| Compound | System | Theory | Remark | Result |
|---|---|---|---|---|
| Ga2O3 (amorphous) | Ga atom (bonded to 4 O; 3.62 Å from the defect) at an O vacancy holding one H (charge +1; as H on metal; the missing O was bonded to 3 Ga; nearest metals Ga at 1.9 Å, Ga at 2.0 Å, Ga at 2.4 Å, Ga at 2.8 Å and Ga at 3.6 Å) | HSE06 on r2SCAN geometries | such values missed their lab check; a learned potential made the glass | quadrupole coupling C_Q of ⁷¹Ga 32.2 MHz |
| amorphous phase of In-Ga-Zn-O with 1:4:1 cation stoichiometry | Ga atom (bonded to 4 O; to 5 O without the defect; 2.42 Å from the defect) at an O vacancy holding two H (charge 0; as two H on metals; the missing O was bonded to 3 Ga and 1 Zn; nearest metals Ga at 1.7 Å, Ga at 2.0 Å, Ga at 2.4 Å, Zn at 2.7 Å and Ga at 3.5 Å) | r2SCAN meta-GGA | such values missed their lab check; a learned potential made the glass | quadrupole coupling C_Q of ⁷¹Ga 13.2 MHz; field-gradient asymmetry η 0.75 |
| amorphous phase of In-Ga-Zn-O with 3:2:1 cation stoichiometry | Ga atom (bonded to 4 O at 1.84 to 1.91 Å), non-defective cell, melt-quench realization 6 | r2SCAN meta-GGA | such values missed their lab check; a learned potential made the glass | quadrupole coupling C_Q of ⁷¹Ga 18.9 MHz; field-gradient asymmetry η 0.84 |
| a-Ga-Zn-O (cation ratio Ga:Zn = 1:1) | Ga atom (bonded to 4 O; 2.95 Å from the defect) at interstitial H (charge -1; as a hydroxyl; nearest metals Zn at 2.5 Å, Ga at 2.5 Å, Zn at 2.5 Å, Ga at 2.6 Å and Ga at 3.0 Å) | r2SCAN meta-GGA | such values missed their lab check; a learned potential made the glass; metals trap two of the electrons; includes a lasting rearrangement of the glass | quadrupole coupling C_Q of ⁷¹Ga -16.6 MHz; field-gradient asymmetry η 0.45 |
| amorphous phase of In-Ga-Zn-O with 1:2:1 cation stoichiometry | Ga atom (with a share of the trapped electrons; neighbours O at 1.91, 1.91 and 1.95 Å; nearest metal Ga at 2.48 Å; 1.52 Å from the defect) at an O vacancy (charge 0; the missing O was bonded to 1 In and 2 Ga; nearest metals Ga at 1.5 Å, Ga at 1.8 Å, In at 2.9 Å, In at 2.9 Å and Zn at 3.2 Å) | r2SCAN meta-GGA | such values missed their lab check; a learned potential made the glass | quadrupole coupling C_Q of ⁷¹Ga -24.2 MHz; field-gradient asymmetry η 0.59 |
| a-Ga-Zn-O (cation ratio Ga:Zn = 2:1) | Ga atom (bonded to 4 O; 2.19 Å from the defect) at an O vacancy (charge 0; the missing O was bonded to 3 Ga; nearest metals Ga at 1.5 Å, Ga at 1.9 Å, Ga at 2.2 Å, Ga at 3.1 Å and Zn at 3.4 Å) | r2SCAN meta-GGA | such values missed their lab check; a learned potential made the glass; includes a lasting rearrangement of the glass | quadrupole coupling C_Q of ⁷¹Ga 34.1 MHz; field-gradient asymmetry η 0.20 |
| a-In-Ga-O (cation ratio In:Ga = 1:5) | Ga atom (bonded to 4 O; 2.68 Å from the defect) at interstitial H (charge -1; as a hydroxyl; nearest metals Ga at 2.4 Å, Ga at 2.6 Å, Ga at 2.7 Å, Ga at 2.7 Å and Ga at 2.8 Å) | r2SCAN meta-GGA | such values missed their lab check; a learned potential made the glass; metals trap two of the electrons, and in HSE06 such forms are almost never as stable as charge +1 | quadrupole coupling C_Q of ⁷¹Ga 18.1 MHz; field-gradient asymmetry η 0.68 |
| amorphous InGaZnO4 (cooled at 3 K/ps) | Ga atom (bonded to 4 O; 3.13 Å from the defect) at an O vacancy (charge +2; the missing O was bonded to 1 In and 1 Ga; nearest metals In at 2.3 Å, Zn at 2.9 Å, Ga at 3.1 Å, In at 3.2 Å and In at 3.3 Å) | r2SCAN meta-GGA | such values missed their lab check; a learned potential made the glass; includes a lasting rearrangement of the glass | quadrupole coupling C_Q of ⁷¹Ga 21.7 MHz; field-gradient asymmetry η 0.89 |
| amorphous In-Ga oxide (In:Ga = 1:2) | Ga atom (bonded to 6 O; to 5 O without the defect; 3.86 Å from the defect) at interstitial H (charge -1; as H on metal; nearest metals Ga at 1.5 Å, Ga at 1.9 Å, Ga at 2.8 Å, In at 3.0 Å and Ga at 3.1 Å) | HSE06 on r2SCAN geometries | such values missed their lab check; a learned potential made the glass; usually not the lowest form at this charge | quadrupole coupling C_Q of ⁷¹Ga 8.1 MHz |
| amorphous phase of In-Ga-Zn-O with 2:3:1 cation stoichiometry | Ga atom (bonded to 4 O at 1.82 to 1.89 Å), non-defective cell, melt-quench realization 4 | r2SCAN meta-GGA | such values missed their lab check; a learned potential made the glass | quadrupole coupling C_Q of ⁷¹Ga 13.2 MHz; field-gradient asymmetry η 0.63 |
| a-Ga-Zn-O (cation ratio Ga:Zn = 5:1) | Ga atom (bonded to 5 O; 3.65 Å from the defect) at an O vacancy (charge 0; the missing O was bonded to 3 Ga and 1 Zn; nearest metals Ga at 1.6 Å, Ga at 1.8 Å, Ga at 2.1 Å, Zn at 2.7 Å and Ga at 3.5 Å) | HSE06 on r2SCAN geometries | such values missed their lab check; a learned potential made the glass | quadrupole coupling C_Q of ⁷¹Ga 15.3 MHz |
| a-In-Ga-O (cation ratio In:Ga = 1:1) | Ga atom (bonded to 4 O; 3.98 Å from the defect) at an O vacancy (charge +2; the missing O was bonded to 1 In and 2 Ga; nearest metals Ga at 2.2 Å, Ga at 2.3 Å, In at 2.5 Å, Ga at 2.8 Å and Ga at 3.6 Å) | HSE06 on r2SCAN geometries | such values missed their lab check; a learned potential made the glass | quadrupole coupling C_Q of ⁷¹Ga 8.6 MHz |